According to r2SCAN + SOC, calcium monocarboaluminate (Ca<sub>4</sub>Al<sub>2</sub>(CO<sub>3</sub>)(OH)<sub>12</sub>·5H<sub>2</sub>O) has a valence-band spin splitting of 0.00 meV and a spin splitting Δ<sub>CB</sub> of 0.00 meV.
According to r2SCAN + SOC, SbO(PO<sub>4</sub>) (C2/c, No. 15) has a valence-band spin splitting of 0.00 meV, a valence-band linear Rashba/Dresselhaus spin-splitting coefficient of 0.00 eV Å, a spin splitting Δ<sub>CB</sub> of 0.00 meV and a coefficient α of the linear-in-k spin splitting in the conduction band of 0.00 eV Å.
At the r2SCAN + SOC level, Sc<sub>3</sub>BS<sub>6</sub> (Cmc2<sub>1</sub>, No. 36) shows a valence-band spin splitting of 6 meV and a spin splitting Δ<sub>CB</sub> of 0.00 meV.
According to r2SCAN + SOC, FrRbAu<sub>2</sub> (Amm2, No. 38) has a valence-band spin splitting of 240 meV and a spin splitting Δ<sub>CB</sub> of 39 meV.
At the r2SCAN + SOC level, Cs2TlHg2F7 (I4/mmm) shows a valence-band spin splitting of 0.00 meV, a valence-band linear Rashba/Dresselhaus spin-splitting coefficient of 0.00 eV Å, a spin splitting Δ<sub>CB</sub> of 0.00 meV and a coefficient α of the linear-in-k spin splitting in the conduction band of 0.00 eV Å.
At the r2SCAN + SOC level, BaYAuTeSe<sub>2</sub> (Cmcm, No. 63) shows a valence-band spin splitting of 0.00 meV, a valence-band linear Rashba/Dresselhaus spin-splitting coefficient of 0.00 eV Å, a spin splitting Δ<sub>CB</sub> of 0.00 meV and a coefficient α of the linear-in-k spin splitting in the conduction band of 0.00 eV Å.
At the r2SCAN + SOC level, C24H16Cl4Cu2FeN8 (P-1) shows a valence-band spin splitting of 0.00 meV, a valence-band linear Rashba/Dresselhaus spin-splitting coefficient of 0.00 eV Å, a spin splitting Δ<sub>CB</sub> of 0.00 meV and a coefficient α of the linear-in-k spin splitting in the conduction band of 0.00 eV Å.
According to r2SCAN + SOC, Na<sub>3</sub>Sc<sub>2</sub>AlSe<sub>6</sub> (C2/m, No. 12) has a valence-band spin splitting of 0.00 meV, a valence-band linear Rashba/Dresselhaus spin-splitting coefficient of 0.00 eV Å, a spin splitting Δ<sub>CB</sub> of 0.00 meV and a coefficient α of the linear-in-k spin splitting in the conduction band of 0.00 eV Å.
At the r2SCAN + SOC level, Ba<sub>2</sub>Mg<sub>7</sub>F<sub>18</sub> (P-1, No. 2) shows a valence-band spin splitting of 0.00 meV, a valence-band linear Rashba/Dresselhaus spin-splitting coefficient of 0.00 eV Å, a spin splitting Δ<sub>CB</sub> of 0.00 meV and a coefficient α of the linear-in-k spin splitting in the conduction band of 0.00 eV Å.
At the r2SCAN + SOC level, CaAcAsTe (R3m, No. 160) shows a valence-band spin splitting of 18 meV, a valence-band linear Rashba/Dresselhaus spin-splitting coefficient of 0.05 eV Å, a spin splitting Δ<sub>CB</sub> of 7 meV and a coefficient α of the linear-in-k spin splitting in the conduction band of 0.30 eV Å.
According to r2SCAN + SOC, CuC<sub>3</sub>N<sub>3</sub>H<sub>4</sub>Br (P-1, No. 2) has a valence-band spin splitting of 0.00 meV, a valence-band linear Rashba/Dresselhaus spin-splitting coefficient of 0.00 eV Å, a spin splitting Δ<sub>CB</sub> of 0.00 meV and a coefficient α of the linear-in-k spin splitting in the conduction band of 0.00 eV Å.
According to r2SCAN + SOC, Ag<sub>2</sub>PbHgCl<sub>6</sub> (R3, No. 146) has a valence-band spin splitting of 0.00 meV, a valence-band linear Rashba/Dresselhaus spin-splitting coefficient of 0.06 eV Å, a spin splitting Δ<sub>CB</sub> of 22 meV and a coefficient α of the linear-in-k spin splitting in the conduction band of 0.24 eV Å.
At the r2SCAN + SOC level, silver aluminum selenide (R-3m, No. 166) shows a valence-band spin splitting of 0.00 meV, a valence-band linear Rashba/Dresselhaus spin-splitting coefficient of 0.00 eV Å, a spin splitting Δ<sub>CB</sub> of 0.00 meV and a coefficient α of the linear-in-k spin splitting in the conduction band of 0.00 eV Å.
According to r2SCAN + SOC, C<sub>27</sub>H<sub>18</sub>Br<sub>2</sub> (C2, No. 5) has a valence-band spin splitting of 1 meV and a spin splitting Δ<sub>CB</sub> of 0.00 meV.
At the r2SCAN + SOC level, C<sub>8</sub>H<sub>4</sub>O<sub>4</sub>Zn (P2<sub>1</sub>/c, No. 14) shows a valence-band spin splitting of 0.00 meV, a valence-band linear Rashba/Dresselhaus spin-splitting coefficient of 0.00 eV Å, a spin splitting Δ<sub>CB</sub> of 0.00 meV and a coefficient α of the linear-in-k spin splitting in the conduction band of 0.00 eV Å.
According to r2SCAN + SOC, C<sub>6</sub>H<sub>7</sub>O<sub>2</sub>P (Pna2<sub>1</sub>, No. 33) has a valence-band spin splitting of 0.00 meV and a spin splitting Δ<sub>CB</sub> of 0.00 meV.
According to r2SCAN + SOC, γ-lithium orthovanadate has a valence-band spin splitting of 0.00 meV, a valence-band linear Rashba/Dresselhaus spin-splitting coefficient of 0.00 eV Å, a spin splitting Δ<sub>CB</sub> of 0.00 meV and a coefficient α of the linear-in-k spin splitting in the conduction band of 0.00 eV Å.
At the r2SCAN + SOC level, CaAlH5 (P21/c) shows a valence-band spin splitting of 0.00 meV, a valence-band linear Rashba/Dresselhaus spin-splitting coefficient of 0.00 eV Å, a spin splitting Δ<sub>CB</sub> of 0.00 meV and a coefficient α of the linear-in-k spin splitting in the conduction band of 0.00 eV Å.
According to r2SCAN + SOC, orthorhombic calcium bismuth tantalate has a valence-band spin splitting of 8 meV, a spin splitting Δ<sub>CB</sub> of 48 meV and a coefficient α of the linear-in-k spin splitting in the conduction band of 0.52 eV Å.
According to r2SCAN + SOC, HfF<sub>4</sub>·3H<sub>2</sub>O (P2<sub>1</sub>/c, No. 14) has a valence-band spin splitting of 0.00 meV, a valence-band linear Rashba/Dresselhaus spin-splitting coefficient of 0.00 eV Å, a spin splitting Δ<sub>CB</sub> of 0.00 meV and a coefficient α of the linear-in-k spin splitting in the conduction band of 0.00 eV Å.
According to r2SCAN + SOC, Hf<sub>3</sub>Pd<sub>4</sub>Sb<sub>4</sub> (I-42m, No. 121) has a valence-band spin splitting of 27 meV, a valence-band linear Rashba/Dresselhaus spin-splitting coefficient of 0.22 eV Å, a spin splitting Δ<sub>CB</sub> of 0.00 meV and a coefficient α of the linear-in-k spin splitting in the conduction band of 0.25 eV Å.
At the r2SCAN + SOC level, lithium nitridotungstate (P4<sub>2</sub>/nmc, No. 137) shows a valence-band spin splitting of 0.00 meV, a valence-band linear Rashba/Dresselhaus spin-splitting coefficient of 0.00 eV Å, a spin splitting Δ<sub>CB</sub> of 0.00 meV and a coefficient α of the linear-in-k spin splitting in the conduction band of 0.00 eV Å.
According to r2SCAN + SOC, Ba<sub>2</sub>ZnSbN (P2<sub>1</sub>/m, No. 11) has a valence-band spin splitting of 0.00 meV, a valence-band linear Rashba/Dresselhaus spin-splitting coefficient of 0.00 eV Å, a spin splitting Δ<sub>CB</sub> of 0.00 meV and a coefficient α of the linear-in-k spin splitting in the conduction band of 0.00 eV Å.
According to r2SCAN + SOC, K<sub>4</sub>Ti<sub>2</sub>(PO<sub>4</sub>)F<sub>9</sub> (P2<sub>1</sub>/c, No. 14) has a valence-band spin splitting of 0.00 meV, a valence-band linear Rashba/Dresselhaus spin-splitting coefficient of 0.00 eV Å, a spin splitting Δ<sub>CB</sub> of 0.00 meV and a coefficient α of the linear-in-k spin splitting in the conduction band of 0.00 eV Å.
According to r2SCAN + SOC, K<sub>2</sub>PdTeSe (Imm2, No. 44) has a valence-band spin splitting of 120 meV, a valence-band linear Rashba/Dresselhaus spin-splitting coefficient of 0.58 eV Å and a spin splitting Δ<sub>CB</sub> of 58 meV.
At the r2SCAN + SOC level, CdS (I4/m) shows a valence-band spin splitting of 0.00 meV, a valence-band linear Rashba/Dresselhaus spin-splitting coefficient of 0.00 eV Å, a spin splitting Δ<sub>CB</sub> of 0.00 meV and a coefficient α of the linear-in-k spin splitting in the conduction band of 0.00 eV Å.
According to r2SCAN + SOC, CdIn<sub>2</sub>Br<sub>2</sub>Cl<sub>2</sub> (C2/m, No. 12) has a valence-band spin splitting of 0.00 meV, a valence-band linear Rashba/Dresselhaus spin-splitting coefficient of 0.00 eV Å, a spin splitting Δ<sub>CB</sub> of 0.00 meV and a coefficient α of the linear-in-k spin splitting in the conduction band of 0.00 eV Å.
According to r2SCAN + SOC, K2SrP4O12 (I-4) has a valence-band spin splitting of 14 meV and a spin splitting Δ<sub>CB</sub> of 0.00 meV.
According to r2SCAN + SOC, TiO(SeO<sub>4</sub>) (Pnma, No. 62) has a valence-band spin splitting of 0.00 meV, a valence-band linear Rashba/Dresselhaus spin-splitting coefficient of 0.00 eV Å, a spin splitting Δ<sub>CB</sub> of 0.00 meV and a coefficient α of the linear-in-k spin splitting in the conduction band of 0.00 eV Å.
According to r2SCAN + SOC, C<sub>8</sub>H<sub>5</sub>FO<sub>4</sub> (P2<sub>1</sub>/m, No. 11) has a valence-band spin splitting of 0.00 meV, a valence-band linear Rashba/Dresselhaus spin-splitting coefficient of 0.00 eV Å, a spin splitting Δ<sub>CB</sub> of 0.00 meV and a coefficient α of the linear-in-k spin splitting in the conduction band of 0.00 eV Å.
According to r2SCAN + SOC, Rb<sub>2</sub>Sr(SeO<sub>3</sub>)<sub>2</sub> (R-3m, No. 166) has a valence-band spin splitting of 0.00 meV, a valence-band linear Rashba/Dresselhaus spin-splitting coefficient of 0.00 eV Å, a spin splitting Δ<sub>CB</sub> of 0.00 meV and a coefficient α of the linear-in-k spin splitting in the conduction band of 0.00 eV Å.
According to r2SCAN + SOC, Ca3Si2As4 (P21/c) has a valence-band spin splitting of 0.00 meV, a valence-band linear Rashba/Dresselhaus spin-splitting coefficient of 0.00 eV Å, a spin splitting Δ<sub>CB</sub> of 0.00 meV and a coefficient α of the linear-in-k spin splitting in the conduction band of 0.00 eV Å.